First-principles data

Task: estimate the r2SCAN+rVV10 result for Cu3 K3 Nb2 S8 in C2/c.
Answer: K 3p PDOS per atom integrated over occupied states 6.0, occupied K 3p band centre relative to the VBM -13.54 eV, Cu 3d PDOS per atom integrated over occupied states 9.6, occupied Cu 3d band centre relative to the VBM -2.01 eV, Nb 4d PDOS per atom integrated over occupied states 4.1 and S 3p PDOS per atom integrated over occupied states 4.7

Task: estimate the r2SCAN+rVV10 result for K3Y2PuSe6 in C2/m.
Answer: valence-band separation E_v1 − E_v2 within the VBM spin channel 0.03 eV and absolute energy difference between the majority- and minority-spin VBMs 0.96 eV

Task: estimate the DFT (r2SCAN) result for Al5 Ge8 Yb7 in C2/m.
Answer: Ge 4s PDOS per atom integrated over occupied states 1.2, mean energy of the filled germanium 4s states measured from the Fermi level -8.73 eV, Ge 4p PDOS per atom integrated over occupied states 2.9 and mean energy of the filled germanium 4p states measured from the Fermi level -2.81 eV

Task: estimate the r2SCAN+U result for Rb2PbNiF6 in Fm-3m.
Answer: Néel temperature T_N 8.3 K, magnetic transition temperature from mean-field theory (MFT) 11 K, Weiss temperature θ_W -14 K and energy width of the spin-wave spectrum 3.3 meV

Task: estimate the DFT (r2SCAN) result for N5 Na1 Ta3 in Cmcm.
Answer: Drude plasma frequency 2.46 eV, Fermi-surface rms average of v_F 3.26 ×10⁵ m/s, ρλ 27.8 ×10⁻¹⁶ Ω m², minimum plasma energy ħω_p 2.39 eV, max. plasma freq. 2.57 eV and ρ × λ (best axis) 26.2 ×10⁻¹⁶ Ω m²

Task: estimate the DFT (r2SCAN) result for Al1 Pd6 Si1 Sr2 in C2/m.
Answer: electric field gradient V_zz at Sr 1.39 ×10²¹ V/m², electric field gradient asymmetry η at the strontium nucleus 0.12, Sr NQCC (absolute value) 10.3 MHz, highest ν_NQR(Sr) 1.71 MHz, electric field gradient V_zz at Al -4.89 ×10²¹ V/m² and electric field gradient asymmetry η at the aluminum nucleus 0.18

Task: estimate the DFT (r2SCAN) result for S3 Zr2 in C2/m.
Answer: density of electronic states at ε_F 0.47 per eV per atom

Q: What does hybrid DFT (HSE06) give for C12H11Cl2MnN5O in Cc?
A: The calculated E_gap is 2.55 eV.